Computed values

dissociation of cyclo[CH(SiH₂)CHCHCHCH]* into cyclo[CH(SiH)CHCHCHCH]* and H* on the Si-terminated (011) surface of MnP-type RhSi (axes b < a < c) by RPBE//rev-vdW-DF2 => forward activation barrier from the adsorbed reactant 0.47 eV
β-Si₃N₄ [P6₃/m], Auᵢ, charge 0, spin 1/2, about C3h symmetry, nucleus: Si with 4 N at 1.73 Å, 6.06 Å from the atom with the most spin, mean of 6 alike by PBEsol on HSE06 geometries (remark: the isotropic part lacks core polarization) => ²⁹Si isotropic hyperfine coupling constant -1.38 MHz, ²⁹Si dipolar hyperfine coupling T (A∥ = a_iso + 2T) -0.05 MHz
low-density amorphous InGaZnO₄ (5.24 g/cm³), O atom (bonded to 1 In, 1 Ga and 1 Zn; 2.85 Å from the defect) at an O vacancy holding one H (charge -1; as H on metal; the missing O was bonded to 2 In and 2 Zn; nearest metals Zn at 2.1 Å, In at 2.2 Å, In at 2.3 Å, Zn at 2.3 Å and Ga at 3.4 Å) by HSE06 on r²SCAN geometries (remark: such values missed their lab check; a learned potential made the glass; it may ionize in a larger cell; metals trap two of the electrons, and in HSE06 such forms are almost never as stable as charge +1) => ¹⁷O QCC (C_Q) 5.88 MHz
Mo (110), bare, reaction Mo(PhEt)2 → Mo(PhEt)* + PhEt* (Mo(PhEt)2 = bis(ethylbenzene)molybdenum) at a full inhibitor layer of butanal (bound by butanal → C4H7O* + ½ H2; 5.9 per nm²), less one molecule per cell,, 1.54 nm² periodic slab model by rev-vdW-DF2//r²SCAN+rVV10 (remark: not checked against measurements; a structure isn't fully relaxed; from a constrained structure, not a true saddle; the inhibitors move aside, over an unknown barrier) => transition-state energy relative to the separated reactants 7.67 eV, activation barrier from the adsorbed state 8.22 eV, inhibitor-induced shift in transition-state energy (inhibited minus uninhibited surface, each at its best site) 10.57 eV
monoclinic HfO₂ [P2₁/c], Cᵢ, lowest-energy configuration for each charge state by DD-r²SCAN (remark: not checked against measurements) => relaxation volume ΔV_rel of the +4 charge state, Fermi energy at the valence band edge -1.3 Å³, relaxation volume ΔV_rel of the +4 charge state, Fermi energy at the conduction band edge 3.7 Å³, formation energy shift per percent of tensile biaxial (001) strain, q = +4, at EF = EV -95 meV/%, slope of defect formation energy vs. tensile strain, uniaxial stress along [100], charge +4, Fermi level at the valence band edge 188 meV/%
Mo/o-Hf₀.₅Zr₀.₅O₂/Mo stack in short circuit ((001)-oriented Pca2_1 film, (110)-oriented metal), 8 cation planes thick, ordered alloy, bcc Mo strained to fit the film, abrupt single-domain model, polarization counted from cubic fluorite, polarized from bottom to top, with one O vacancy between cation planes 6 and 7 from the bottom, on a site that is fourfold in the bulk, one per 79 Å², neutral cell by r²SCAN+rVV10 (remark: not checked against measurements) => relaxed d_min(vac–Zr) 2.06 Å, relaxed d_min(vac–O) 2.26 Å, relaxed d_min(vac–Hf) 2.15 Å
Sc,P-codoped polar orthorhombic HfO₂ (Pca2₁) with 9.38% Sc and 9.38% P on the cation sites, 0 GPa, Hf₂₆Sc₃P₃O₆₄ quasirandom supercell, single configuration, single domain, 1-axis on the long axis, 3-axis on the polarization vector as defined from cubic fluorite by DFT (r2SCAN) (remark: not checked against measurements) => piezoelectric tensor component e31 -1.81 C/m2, piezoelectric tensor component e32 -1.25 C/m2, piezoelectric tensor component e15 -0.18 C/m2, piezoelectric tensor component e24 0.68 C/m2
OH-terminated amorphous SiO₂ (4.1 OH nm⁻²), reaction O-[C5H13O2Si]* + Hf(OtBu)4 → O-Hf(OtBu)3* + [C5H13O2Si]OtBu (Hf(OtBu)4 = tetrakis(tert-butoxo)hafnium) at a full inhibitor layer of trimethoxy(propyl)silane (bound by Si(nPr)(OMe)3 + H* → SiC5H13O2* + CH4O; 2.8 per nm²), less one molecule per cell,, supercell area 1.45 nm², p_gas = 10 Pa by transition-state theory on optB88-vdW//r²SCAN+rVV10 (remark: not checked against measurements; an unconfirmed saddle; crowded by its periodic images; one patch of a glass that a learned potential made; the separated products may be too high; the slab has a lower form; with estimated vibrations) => common logarithm of the net per-site reaction rate in s⁻¹ at 150 °C, competition from other reactions ignored -21.5, common logarithm of the net per-site reaction rate in s⁻¹ at 250 °C, competition from other reactions ignored -19.1, common logarithm of the net per-site reaction rate in s⁻¹ at 350 °C, competition from other reactions ignored -17.4